collision-limit rate theory on ωB97M-V//ωB97X-D3(BJ) predicts that the gas-phase ligand exchange Al(CH3CH(CH3)O)(CH3)2 + Zn(C2H5)2 → Al(CH3CH(CH3)O)(C2H5)(CH3) + Zn(C2H5)(CH3) (remark: not checked against measurements; no saddle was found, and the real rate may be far lower) has a log10 of an upper bound on the reaction probability per collision (100 °C, high-pressure limit) of -0.3, a log10 of an upper bound on the reaction probability per collision (200 °C, high-pressure limit) of -0.4, a log10 of an upper bound on the reaction probability per collision (300 °C, high-pressure limit) of -0.4 and a log10 of an upper bound on the reaction probability per collision (400 °C, high-pressure limit) of -0.4.